crystal; space group; case; theory; remark; lattice thermal conductivity at room temperature with a boundary scattering length of 20 nm [W/m·K]; lattice thermal conductivity at room temperature with a boundary scattering length of 100 nm [W/m·K]; lattice thermal conductivity at room temperature with a boundary scattering length of 1000 nm [W/m·K]
3C-SiC; F-43m; Be on C's site, neutral, 2 unpaired electrons, 1e20 defects/cm³; HSE06 (partly with r2SCAN force constants) + T-matrix and Boltzmann transport; "the same calculation in r2SCAN missed its lab check; leaves out scattering by the defect's spin or reorientation; may not be converged in the phonon mesh; from a small supercell, whose images affect the defect strongly"; 27.1; 52.7; 80.2